Simulation summary

Crystal; Case; Functional; Remark; ¹¹⁵In C_Q [MHz]; EFG asymmetry parameter η
non-crystalline InGaZnO4 formed by cooling at 270 kelvin per picosecond; "In atom (bonded to 6 O; 2.61 Å from the defect) at interstitial H (charge +1; as a hydroxyl; nearest metals Zn at 2.5 Å, Ga at 2.6 Å, In at 2.6 Å, Zn at 2.9 Å and In at 3.1 Å)"; r2SCAN; "such values missed their lab check, which had only other elements; a learned potential made the glass"; -151; 0.53